Within HSE06 hybrid DFT, interstitial Ir in silicon (net spin moment: 0 μB for charge +1, 1 μB for charge 0) (remark: the spin is unsure; such values missed their lab check) is found to have an emission linewidth at 0 K for electron capture by the +1 charge state of 0.09 eV and an emission linewidth at 0 K for hole capture by the 0 charge state of 0.09 eV.

interstitial H in amorphous Ga-Zn oxide (Ga:Zn = 1:5) (charge +1, as a hydroxyl whose O is bonded to Ga at 1.89 Å, Zn at 1.96 Å, with the next O 1.86 Å from H) was studied in r2SCAN meta-GGA (remark: a learned potential made the glass; this method's wavenumbers just missed their lab check), where its harmonic O–H stretch wavenumber equals 3301 cm^-1, its O–H bond distance equals 0.988 Å and its Bader charge on H equals 0.61 e.